{"formula": "O vacancy with added NH near the interface of amorphous HfO2 on amorphous InGaZn4O7", "case": "a-InGaZn4O7 side of interface 1, d = 0.6 Å", "xc": "HISS", "remark": "one site in one model; a metastable level in HSE06; the passivant doesn't stay bonded at the defect; the same calculation in HSE06 missed its lab check", "Fermi level above the amorphous InGaZn4O7 VBM at which charge states +2 and +1 have equal formation energy [eV]": 1.60}